r²SCAN molecular dynamics gives one impact of a neutral 25 eV Ar atom on Si(100)-(2×1) dimer rows capped with one Cl per dimer atom, 3.4 Cl per nm² swapped for F (θ_i = 0°, b = 1.55 Å from F at +1.5 Å and 1.89 Å from Si at 0 Å relative to the top, T_slab = 0 K) (remark: one trajectory, not a mean) a largest kinetic energy acquired by a recoiling F atom of the target of 3.20 eV. r²SCAN-D4/SMD//B3LYP-D4 gives the aqueous cleavage of the Si-Sb bond of SiF3-SbH2 (a cluster model of antimony-doped silicon) by HF (3 additional explicit water molecules, 1 M etchant, associative mechanism) (remark: this method missed its lab check) an overall free-energy barrier ΔG‡ (25 °C, largest climb from the reactants or any earlier minimum) of 53.4 kJ mol⁻¹ and a log10 of the Eyring rate constant per bond (s⁻¹) at 25 °C and 1 M etchant of 3.4. DFT-PBEsol predicts that adsorbed B* on the (0001) facet of Ru (space group P63/mmc, no. 194) (unreconstructed, B-type step (close-packed, triangular microfacet) of vicinal (01-19), terraces averaging 10.5 Å, steps alternating A and B, B at the step every 8.1 Å along it, bound to 1 Ru at the edge, 1 Ru in the terrace and 2 Ru at the foot of the step) (remark: converged only to about 0.04 eV) has a ΔΦ relative to the clean surface of 0.07 eV. DFT-r2SCAN gives a Ga atom (with a share of the trapped electrons; neighbours O at 1.87, 1.93 and 1.97 Å; nearest metal Ga at 2.58 Å; 2.96 Å from the defect) at interstitial H (charge -1; as a hydroxyl; nearest metals Zn at 2.6 Å, Ga at 2.6 Å, Zn at 2.7 Å, Zn at 2.8 Å and Ga at 2.9 Å) in amorphous Ga-Zn-O with Ga:Zn = 1:1 (remark: such values missed their lab check; a learned potential made the glass; metals trap two of the electrons) a ⁷¹Ga quadrupole coupling C_Q (eQV_zz/h) of 32.4 MHz and an EFG asymmetry parameter η of 0.43. DFT-HSE06 gives the nitrogen-gallium pair (N(O)–Ga(In)) in bixbyite In2O3 (charge +2, spin 1/2, on the In site with 6 O at a mean 2.19 Å, about C1 symmetry, nucleus: In with 5 O at 2.16 to 2.18 Å and 1 N at 2.54 Å, 2.54 Å from the atom with the most spin) (remark: the isotropic part lacks core polarization) a ¹¹⁵In hyperfine A-tensor eigenvalue with the smallest absolute value of -57.3 MHz, a principal ¹¹⁵In hyperfine coupling constant of intermediate magnitude of -59.2 MHz and a largest-magnitude principal value of the ¹¹⁵In hyperfine tensor of -62.8 MHz. LAK on r²SCAN geometries gives an O atom (bonded to 2 In and 1 Ga at 1.89 to 2.16 Å) in amorphous In-Ga-Zn oxide (In:Ga:Zn = 3:2:1) (defect-free, quenched sample 8) (remark: such values missed their lab check; a learned potential made the glass) a ¹⁷O quadrupole coupling C_Q (eQV_zz/h) of 3.54 MHz. DFT-r2SCAN predicts that Si on C's site at the Lomer edge dislocation in C (space group Fd-3m) (Burgers vector 1/2⟨110⟩, line along ⟨110⟩, glide plane (001), core structure: 5/7 ring, one defect per 10.1 Å of line) (remark: this method missed its lab check in Si; the crystal between the cell's cores is strongly sheared) has a segregation energy to the dislocation for charge state 0, sign chosen so that positive means attraction of 4.44 eV. r²SCAN+rVV10 predicts that Tb-doped m-HfO2 (P21/c), 6.25 cat% Tb, with 1.56% compensating O vacancies (cell and ions relaxed to zero stress, single Hf30Tb2O63 SQS cell) has a mean static dielectric constant at fixed strain of 17.1, a smallest principal component of the clamped static dielectric tensor of 14.4, an intermediate principal static dielectric constant at constant strain of 17.6 and an ε_max^S (static, largest principal value) of 19.2. HSE06 + one-dimensional multiphonon theory predicts that the carbon-aluminum pair (C(Si)–Al(Si)) in α-quartz SiO2 (space group P3221, no. 154) (N↑ − N↓ equivalent to 1 μB at q = 0 and 0 μB at q = -1) (remark: the carrier changes its orbital on the way; one vibration describes it poorly; from an extrapolated curve; other routes probably dominate; near or past the s-wave limit, so it only shows fast capture; such values missed their lab check badly, and real capture can be far faster) has a direct multiphonon hole capture cross-section at 300 K, charge state -1 of 3.8e-14 cm², a direct multiphonon hole capture cross-section at 150 K, charge state -1 of 7.5e-14 cm², a direct multiphonon hole capture cross-section at 450 K, charge state -1 of 2.6e-14 cm², a hole capture coefficient C_p at 300 K by direct multiphonon capture, initial charge state -1 of 2.2e-07 cm³/s and an apparent activation energy E_σ for hole capture at charge -1, from the cross-section near 300 K of -0.02 eV. r²SCAN+rVV10 gives a surface Si atom (bonded to 3 Ge, and to N of the adsorbate; 0.4 Å below the adsorbate-free surface's top heavy atom) beside reacted Sn(NMe2)4 (split into C6H18N3Sn (on Ge and Si) and C2H6N (on Si)) on bare Si0.5Ge0.5(100) in the p(2×2) buckled-dimer reconstruction (adsorbed at an areal density of 0.82/nm²) (remark: one random arrangement of the alloy; other products may be lower) a shortest Si–Ge bond length of 2.39 Å, a largest bonded Si–Ge distance of 2.44 Å and a substrate–adsorbate bond distance d(Si–N) of 1.74 Å. HSE06 on r²SCAN geometries predicts that an H atom (neighbours Zn at 1.67 Å (which has 3 O), In at 1.83 Å (4 O); nearest O at 2.32 and 2.72 Å) at an O vacancy with one H 3.4 Å away (charge 0; as H on metal; the missing O was bonded to 3 In and 1 Zn; the metals nearest to the vacant site are Ga at 1.7 Å, In at 1.8 Å, In at 2.3 Å, Zn at 2.9 Å and In at 3.6 Å) in amorphous In-Ga-Zn oxide (In:Ga:Zn = 2:1:1) (remark: a learned potential made the glass; this form is never the stable one in HSE06) has a s-orbital spin population in the atom's PAW sphere of 0.002 electrons. ωB97M-V without VV10//ωB97X-D3(BJ) predicts that gaseous SbCl2(OSiMe3) (name: dichloro(trimethylsiloxo)antimony) has a μ of 1.85 D. DFT-r2SCAN predicts that an O atom (bonded to 2 Ga; 3.14 Å from the defect) at an O vacancy (charge 0; the missing O was bonded to 1 In and 2 Zn; nearest metals Zn at 1.6 Å, In at 1.6 Å, Zn at 1.9 Å, Ga at 3.4 Å and Ga at 3.6 Å) in a-In–Ga–Zn–O with cation ratio In:Ga:Zn = 1:2:1 (remark: such values missed their lab check; a learned potential made the glass) has a ¹⁷O quadrupole coupling C_Q (eQV_zz/h) of 4.10 MHz and an EFG asymmetry parameter η of 0.80. harmonic transition-state theory on r²SCAN+rVV10//rev-vdW-DF2 predicts that the reaction Ni(tmeda)Cl2* → Ni(CH3N(CH3)CH2CHN(CH3)CH3)Cl2* + H* on Al/Ni-terminated NiAl(110) precovered with 21.9 Ni per nm² (1.64 nm² cell, tmeda: tetramethylethylenediamine) (remark: the same calculation in rev-vdW-DF2 missed its lab check on clean surfaces' barriers; may include the slab's own magnetism; the barrier may be too low, as DFT didn't follow the whole path; may be too fast, as any rise to the separated fragments isn't counted; may be bound too weakly, as this method favours another spin) has a log₁₀ of the surface reaction probability per collision from the gas phase at 300 °C of 0.0. BEEF-vdW on rescaled rev-vdW-DF2 geometries gives one rhodium atom incorporated in delta-phase Ni2Si at the silicon lattice site 0.6 Å below the (100) surface terminated by nickel (unit cell with b < a < c) (remark: the same calculation in rev-vdW-DF2 missed its lab check on pure metals; the clean slab may be magnetic) a substitution energy of Rh for Si relative to bulk Rh and bulk Si of 2.20 eV. DFT-r2SCAN gives the hydrogen-hafnium pair (H(i)–Hf(Ge)) in alpha-quartz GeO2 (charge +1, C1 symmetry, local vibrational mode: the highest of 3, mainly a stretch of O-H) a mode kinetic energy fraction on the defect H of 0.93, a modal KE fraction (O neighbour, 1.01 Å from defect H) of 0.07 and an angle between the c axis and the displacement of the defect H atom of 30 deg. r²SCAN on HSE06 geometries predicts that the magnesium-fluorine pair (Mg(Hf)–F(O)) in monoclinic HfO2 (space group P21/c, no. 14) (charge 0, spin 1/2, on the O site with 3 Hf at a mean 2.08 Å, about C1 symmetry, nucleus: Hf with 7 O at 2.04 to 2.23 Å, 2.23 Å from the atom with the most spin) (remark: this charge is never the stable one; the isotropic part lacks core polarization) has an isotropic hyperfine coupling constant of ¹⁷⁷Hf of -16.8 MHz and a ¹⁷⁷Hf anisotropic hyperfine parameter b (A∥ = a + 2b) of -0.48 MHz. r²SCAN+rVV10 predicts that Mo_4 cluster on the bare (0001) surface of hexagonal La2O3 (most stable horizontal arrangement) (remark: the flat form isn't level) has a d_min(Mo-Mo) in the cluster of 2.25 Å, a distance to the nearest surface O atom of 2.02 Å, a cluster net charge from Bader analysis of 0.33 e, a net Hirshfeld spin moment of the cluster of 0.0 μB and an adhesion energy relative to the free cluster frozen in its supported geometry (positive = bound) of 5.36 eV. r²SCAN+rVV10 gives the reaction W-O + H2S → W-SH + H-O of one molecule with one W-O bond in WO3 in non-crystalline form (activated complex for one scissile bond (1.94 Å, chosen for a low TS), attacked W center bound to 5 O, leaving-group O to 2 W at 105° to the scissile bond) (remark: a learned potential made the glass; other bonds change too; its cells are open ones, with large voids; the attacked bond doesn't fully break) an imaginary vibrational frequency with the remaining glass atoms frozen of 962 1/cm, a leaving-group distance d(W–O_lg) at the attacked W of 2.15 Å, an internuclear distance r between the attacked tungsten and the sulfur of the attacking molecule of 2.55 Å, a S–H distance (S from the molecule, H the transferred atom) of 1.60 Å and an interatomic distance between the departing O and the migrating H of 1.23 Å. DFT-r2SCAN gives the 7 In atoms in a-In–Ga–Zn–O with cation ratio In:Ga:Zn = 1:3:6 (defect-free quenched configuration #7) (remark: not checked against measurements; a learned potential made the glass) an initial-state In 1s core-electron binding energy (CEBE) relative to the mean of all In atoms, averaged across the 4 with bonds to 5 O of -0.05 eV. LAK on r²SCAN geometries predicts that a Zn atom (bonded to 4 O; 2.45 Å from the defect) at an O vacancy with one H 2.1 Å away (charge -1; as H on metal; the missing O was bonded to 1 Ga and 2 Zn; the metals nearest to the vacant site are Ga at 1.5 Å, Zn at 1.6 Å, Zn at 1.9 Å, Ga at 3.3 Å and Zn at 3.4 Å) in a-In–Ga–Zn–O with cation ratio In:Ga:Zn = 1:1:4 (remark: such values missed their lab check; a learned potential made the glass; it may ionize in a larger cell; metals trap two of the electrons, and in HSE06 such forms are almost never as stable as charge +1) has a zinc-67 quadrupolar coupling C_Q of -23.7 MHz. harmonic transition-state theory on r²SCAN+rVV10//rev-vdW-DF2 gives H abstraction from CH3CH(CH3)OH* forming CH3CH(CH3)O* and H* on Rh(111) functionalized with 1.9 acac per nm² (1.57 nm² cell, acac: acetylacetonate) (remark: the same calculation in rev-vdW-DF2 missed its lab check on clean surfaces' barriers; the barrier may be too high, as the path starts above the reactants' lowest state; the slab's lower magnetic state isn't used; may be too fast, as any rise to the separated fragments isn't counted) a base-10 logarithm of the forward reaction rate constant in s⁻¹ at 200 °C of 2.6, a base-10 logarithm of the forward reaction rate constant in s⁻¹ at 300 °C of 4.4 and a base-10 logarithm of the forward reaction rate constant in s⁻¹ at 400 °C of 5.7. TASK on r²SCAN geometries predicts that R3m InGaZnO4 with Si substituted for 4% of the Ga atoms (4.9×10²⁰ cm⁻³) (crystalline, separate Ga and Zn layers, periodic dopants (q = 0), undoped r2SCAN cell, w/o SOC) (remark: the same calculation in HSE06 missed its lab check) has a calculated dopant-induced band-gap change ΔE_g between host-derived band edges of -0.022 eV. r²SCAN on r²SCAN+rVV10 geometries gives the reaction Si-CH3 + CH3OH → Si-OCH3 + CH4 of one molecule with one Si-CH3 bond in hydrogenated a-SiC containing 42 atom % H (Si40C44H60 supercell) (for cleavage of one typical Si–C bond of length 1.88 Å, Si center bound to 4 C, departing C bound to 3 H and 1 Si, angles at C of 106°, 108° and 120° to the bond) (remark: not checked against measurements; the glass is a bond-switching model) an E(pre-reaction complex) − E(empty glass) − E(free molecule) of 0.77 eV.